SrHfV2O8 (C2/m) / r2SCAN meta-GGA / energy above hull: 1 meV/atom / cohesive energy: 6.43 eV/atom / density: 4.48 g/cm³ / formation energy with spin-orbit coupling: -3.079 eV/atom
Sr4PtTi3O12 (P4/m), valence-band holes / r2SCAN + SOC (remark: The undoped crystal's own electrons and holes change the coefficient by 10 μV/K or more up to 10¹⁸ per cm³ at 900 K, and the second set's often at heavier doping and lower temperature too. Those values hang on the gap, and on giving electrons and holes the same relaxation time. r2SCAN usually makes a gap too narrow. HSE06 gives these bands a gap of 2.66 eV) / Seebeck coefficient at 600 K (doping 1e+18 per cm³): 720 μV/K / Seebeck coefficient at 600 K (doping 1e+19 per cm³): 522 μV/K / Seebeck coefficient at 600 K (doping 1e+20 per cm³): 324 μV/K / Seebeck coefficient at 600 K (doping 1e+21 per cm³): 124 μV/K